r2SCAN+rVV10 gives initially clean monoclinic ZrO2(-111) with 6.8 O per nm² each replaced by 2 Br (lateral cell area of 1.33 nm²) (remark: a rebuilt layer, which a real surface needn't reach) an average Bader charge, before surface modification, on surface Zr atoms that receive 1 added Br of 2.66 e, a mean Bader charge of surface Zr bonded to 1 added Br, after modification of 2.63 e, an initial mean bond distance to back-bonded O neighbours, intact bonds, for surface Zr that takes up 1 added Br of 2.157 Å and a dbb(Zr–O), mean over intact back bonds, after modification, surface Zr bonded to 1 added Br of 2.131 Å.
r2SCAN+rVV10 gives (010)-oriented NiSi (Pnma axes, b shortest) with 10.6 iodine atoms per square nanometer adsorbed on its previously bare surface (lateral cell area of 1.13 nm²) (remark: a rebuilt layer, which a real surface needn't reach; the starting surface has a lower form) an average Bader charge, before surface modification, on surface Ni atoms that receive 1 added I of -0.41 e, a mean Bader charge of surface Ni bonded to 1 added I, after modification of -0.44 e, an initial mean bond distance to back-bonded Si neighbours, intact bonds, for surface Ni that takes up 1 added I of 2.296 Å and a dbb(Ni–Si), mean over intact back bonds, after modification, surface Ni bonded to 1 added I of 2.238 Å.
r2SCAN+rVV10 gives bare W(110) following oxygen adsorption, 28.3 × 10¹⁴ cm⁻² O added (lateral cell area of 0.85 nm²) (remark: a rebuilt layer, which a real surface needn't reach) an average Bader charge, before surface modification, on surface W atoms that receive 1 added O of 0.07 e, a mean Bader charge of surface W bonded to 1 added O, after modification of 0.35 e, an initial mean bond distance to back-bonded W neighbours, intact bonds, for surface W that takes up 1 added O of 2.730 Å and a mean W–W back-bond length after modification, intact back bonds of surface W bonded to 1 added O of 2.756 Å.
r2SCAN+rVV10 gives HF-adsorbed hydroxylated hexagonal La2O3(0001) (5.0 HF nm⁻², rearranged OH termination) (lateral cell area of 1.20 nm²) (remark: a rebuilt layer, which a real surface needn't reach) an average Bader charge, before surface modification, on surface La atoms that receive 1 added F of 2.13 e, a mean Bader charge of surface La bonded to 1 added F, after modification of 2.18 e, an initial mean bond distance to back-bonded O neighbours, intact bonds, for surface La that takes up 1 added F of 2.496 Å and a dbb(La–O), mean over intact back bonds, after modification, surface La bonded to 1 added F of 2.563 Å.
r2SCAN+rVV10 gives H/NiAl(110) with 4.3 H atoms nm⁻² adsorbed on the originally clean surface (lateral cell area of 0.92 nm²) an average Bader charge, before surface modification, on surface Al atoms that receive 1 added H of 1.51 e, a mean Bader charge of surface Al bonded to 1 added H, after modification of 1.68 e, an initial mean bond distance to back-bonded Ni neighbours, intact bonds, for surface Al that takes up 1 added H of 2.508 Å and a dbb(Al–Ni), mean over intact back bonds, after modification, surface Al bonded to 1 added H of 2.489 Å.
r2SCAN+rVV10 predicts that the (101) surface of anatase TiO2, initially clean, following adsorption of 1.7 HF nm⁻² (lateral cell area of 1.16 nm²) has an average Bader charge, before surface modification, on surface Ti atoms that receive 1 added F of 2.29 e, a mean Bader charge of surface Ti bonded to 1 added F, after modification of 2.42 e, an initial mean bond distance to back-bonded O neighbours, intact bonds, for surface Ti that takes up 1 added F of 1.912 Å and a dbb(Ti–O), mean over intact back bonds, after modification, surface Ti bonded to 1 added F of 1.979 Å.
r2SCAN+rVV10 gives a rearranged form of bare β-Ga2O3(010), after adsorbing 2.9 H per nm² (1.37 nm² cell) (remark: a rebuilt layer, which a real surface needn't reach) an average Bader charge, before surface modification, on surface O atoms that receive 1 added H of -1.30 e, a mean Bader charge of surface O bonded to 1 added H, after modification of -1.27 e, an initial mean bond distance to back-bonded Ga neighbours, intact bonds, for surface O that takes up 1 added H of 1.889 Å and a dbb(O–Ga), mean over intact back bonds, after modification, surface O bonded to 1 added H of 1.899 Å.
r2SCAN+rVV10 predicts that HF-exposed β-Si3N4(0001) with 6.0 NH2/nm² and 6.0 NH/nm², after 4.0 HF/nm² had adsorbed (lateral cell area of 1.50 nm²) has an average Bader charge, before surface modification, on surface N atoms that receive 1 added H of -1.57 e and a mean Bader charge of surface N bonded to 1 added H, after modification of -1.41 e.
r2SCAN+rVV10 gives initially bare Cu(100), after adsorbing 23.7 O per nm² (1.01 nm² cell) (remark: a rebuilt layer, which a real surface needn't reach; its electronic state is in doubt; r2SCAN+rVV10's magnetism here may be an artefact) an average Bader atomic charge before the modification, for lifted surface Cu bonded to 2 of the added O of -0.01 e, a mean Bader charge after the modification, lifted surface Cu bonded to 2 O of the added atoms of 0.66 e, an avg. d(Cu–Cu) of intact backbonds before modification (lifted surface Cu bound to 2 added O) of 2.509 Å and a final (post-modification) average length of the surviving Cu–Cu back bonds of a lifted surface Cu that has gained 2 O from the added atoms of 2.679 Å.
r2SCAN+rVV10 gives initially bare Si0.5Ge0.5(100), with buckled dimers (p(2×2)), after adsorbing 1.6 HCl per nm² (lateral cell area of 1.23 nm²) (remark: one random arrangement of the alloy) an average Bader charge, before surface modification, on surface Ge atoms that receive 1 added H of -0.03 e, a mean Bader charge of surface Ge bonded to 1 added H, after modification of 0.11 e, an initial mean bond distance to back-bonded Si neighbours, intact bonds, for surface Ge that takes up 1 added H of 2.468 Å and a dbb(Ge–Si), mean over intact back bonds, after modification, surface Ge bonded to 1 added H of 2.419 Å.
r2SCAN+rVV10 gives a rearranged surface-fluorinated wz-ZnO(10-10) slab bearing F, with a further 2 F substituted for each of 3.0 O atoms per nm² (lateral cell area of 1.34 nm²) (remark: a rebuilt layer, which a real surface needn't reach) an average Bader charge, before surface modification, on surface Zn atoms that receive 1 added F of 1.36 e, a mean Bader charge of surface Zn bonded to 1 added F, after modification of 1.39 e, an average length of intact back bonds to F and O before modification, for surface Zn that bonds to 1 added F of 1.999 Å and a mean back-bond length after the modification step for surface zinc bearing 1 added F (intact bonds to fluorine and oxygen only) of 1.975 Å.
r2SCAN+rVV10 gives bare Pt(111) following iodine adsorption, 7.5 × 10¹⁴ cm⁻² I added (lateral cell area of 0.80 nm²) (remark: a rebuilt layer, which a real surface needn't reach; r2SCAN+rVV10's magnetism here may be an artefact) an average Bader charge, before surface modification, on surface Pt atoms that receive 1 added I of -0.05 e, a mean Bader charge of surface Pt bonded to 1 added I, after modification of -0.04 e, an initial mean bond distance to back-bonded Pt neighbours, intact bonds, for surface Pt that takes up 1 added I of 2.783 Å and a mean Pt–Pt back-bond length after modification, intact back bonds of surface Pt bonded to 1 added I of 2.777 Å.
r2SCAN+rVV10 predicts that initially bare Al(111), after adsorbing 14.5 Cl per nm² (0.83 nm² cell) (remark: a rebuilt layer, which a real surface needn't reach) has an average Bader charge, before surface modification, on surface Al atoms that receive 1 added Cl of 0.01 e, a mean Bader charge of surface Al bonded to 1 added Cl, after modification of 0.33 e, an initial mean bond distance to back-bonded Al neighbours, intact bonds, for surface Al that takes up 1 added Cl of 2.836 Å and a mean Al–Al back-bond length after modification, intact back bonds of surface Al bonded to 1 added Cl of 2.805 Å.
r2SCAN+rVV10 gives initially bare Ni(110), after adsorbing 8.8 H per nm² (0.68 nm² cell) (remark: its electronic state is in doubt) an average Bader charge, before surface modification, on surface Ni atoms that receive 1 added H of -0.01 e, a mean Bader charge of surface Ni bonded to 1 added H, after modification of 0.10 e, an initial mean bond distance to back-bonded Ni neighbours, intact bonds, for surface Ni that takes up 1 added H of 2.434 Å and a mean Ni–Ni back-bond length after modification, intact back bonds of surface Ni bonded to 1 added H of 2.437 Å.
r2SCAN+rVV10 gives initially bare amorphous InGaZnO4, after replacing 6.0 O per nm² by S (1.16 nm² cell) (remark: a rebuilt layer, which a real surface needn't reach; one patch of a glass that a learned potential made) an average Bader charge, before surface modification, on surface In atoms that receive 1 added S of 1.93 e, a mean Bader charge of surface In bonded to 1 added S, after modification of 1.84 e, an initial mean bond distance to back-bonded O neighbours, intact bonds, for surface In that takes up 1 added S of 2.139 Å and a dbb(In–O), mean over intact back bonds, after modification, surface In bonded to 1 added S of 2.172 Å.
r2SCAN+rVV10 predicts that hydroxylated rutile SnO2(110), with 4.7 terminal OH and 4.7 bridging OH per nm², after replacing 7.0 OH per nm² by F (lateral cell area of 1.29 nm²) (remark: sensitive to the slab's thickness) has an average Bader charge, before surface modification, on surface Sn atoms that receive 1 added F of 2.61 e, a mean Bader charge of surface Sn bonded to 1 added F, after modification of 2.65 e, an initial mean bond distance to back-bonded O neighbours, intact bonds, for surface Sn that takes up 1 added F of 2.069 Å and a dbb(Sn–O), mean over intact back bonds, after modification, surface Sn bonded to 1 added F of 2.065 Å.
r2SCAN+rVV10 gives H-terminated Si(110) (one H per top Si atom) with 4.8 H per nm² replaced by Cl (lateral cell area of 1.25 nm²) an average Bader charge, before surface modification, on surface Si atoms that receive 1 added Cl of 0.67 e, a mean Bader charge of surface Si bonded to 1 added Cl, after modification of 0.57 e, an initial mean bond distance to back-bonded Si neighbours, intact bonds, for surface Si that takes up 1 added Cl of 2.346 Å and a mean Si–Si back-bond length after modification, intact back bonds of surface Si bonded to 1 added Cl of 2.339 Å.
r2SCAN+rVV10 predicts that initially bare bixbyite In2O3(111), after replacing 5.1 O per nm² by 2 Br each (1.78 nm² cell) (remark: a rebuilt layer, which a real surface needn't reach) has an average Bader charge, before surface modification, on surface In atoms that receive 1 added Br of 1.92 e, a mean Bader charge of surface In bonded to 1 added Br, after modification of 1.90 e, an initial mean bond distance to back-bonded O neighbours, intact bonds, for surface In that takes up 1 added Br of 2.177 Å and a dbb(In–O), mean over intact back bonds, after modification, surface In bonded to 1 added Br of 2.167 Å.
r2SCAN+rVV10 gives AlN(10-10), with one OH on each top Al and one H on each top N, after adsorbing 8.6 HCl per nm² (0.93 nm² cell) (remark: a rebuilt layer, which a real surface needn't reach; the starting surface has a lower form) an average Bader atomic charge before the modification, for lifted surface O bonded to 2 of the added H of -1.45 e and a mean Bader charge after the modification, lifted surface O bonded to 2 H of the added atoms of -1.24 e.
r2SCAN+rVV10 predicts that rearranged bare monoclinic HfO2(001) after adsorption of 8.5 HBr/nm² (lateral cell area of 1.05 nm²) (remark: a rebuilt layer, which a real surface needn't reach) has an average Bader charge, before surface modification, on surface Hf atoms that receive 1 added Br of 2.65 e, a mean Bader charge of surface Hf bonded to 1 added Br, after modification of 2.71 e, an initial mean bond distance to back-bonded O neighbours, intact bonds, for surface Hf that takes up 1 added Br of 2.106 Å and a dbb(Hf–O), mean over intact back bonds, after modification, surface Hf bonded to 1 added Br of 2.129 Å.
r2SCAN+rVV10 gives hydroxylated MgO(111) with 13.1 bridging OH/nm², plus 6.6 adsorbed HF/nm² (lateral cell area of 0.92 nm²) (remark: a rebuilt layer, which a real surface needn't reach) an average Bader atomic charge before the modification, for lifted surface O bonded to 1 of the added H of -1.43 e and a mean Bader charge after the modification, lifted surface O bonded to 1 H of the added atoms of -1.24 e.
r2SCAN+rVV10 gives initially clean, siloxane-terminated α-quartz SiO2(0001) with 2.8 O/nm² replaced by F (2 F per O) (lateral cell area of 1.44 nm²) (remark: a rebuilt layer, which a real surface needn't reach) an average Bader atomic charge before the modification, for lifted surface Si bonded to 1 of the added F of 3.35 e, a mean Bader charge after the modification, lifted surface Si bonded to 1 F of the added atoms of 3.38 e, an average length of the intact Si–O back bonds before surface modification (lifted surface Si bonded to 1 added F) of 1.606 Å and a mean d(Si–O) of intact back bonds after modification (lifted surface Si bearing 1 added F) of 1.604 Å.
r2SCAN+rVV10 gives Cl/GaAs(110) with 11.8 Cl atoms nm⁻² adsorbed on the originally clean surface (lateral cell area of 1.35 nm²) (remark: a rebuilt layer, which a real surface needn't reach) an average Bader charge, before surface modification, on surface Ga atoms that receive 1 added Cl of 0.73 e, a mean Bader charge of surface Ga bonded to 1 added Cl, after modification of 0.88 e, an initial mean bond distance to back-bonded As neighbours, intact bonds, for surface Ga that takes up 1 added Cl of 2.460 Å and a dbb(Ga–As), mean over intact back bonds, after modification, surface Ga bonded to 1 added Cl of 2.441 Å.
r2SCAN+rVV10 gives Br/TiN(100) with 16.8 Br atoms nm⁻² adsorbed on the originally clean surface (lateral cell area of 0.71 nm²) (remark: a rebuilt layer, which a real surface needn't reach; the slab may be too thin) an average Bader charge, before surface modification, on surface Ti atoms that receive 1 added Br of 1.80 e, a mean Bader charge of surface Ti bonded to 1 added Br, after modification of 1.93 e, an initial mean bond distance to back-bonded N neighbours, intact bonds, for surface Ti that takes up 1 added Br of 2.112 Å and a dbb(Ti–N), mean over intact back bonds, after modification, surface Ti bonded to 1 added Br of 2.054 Å.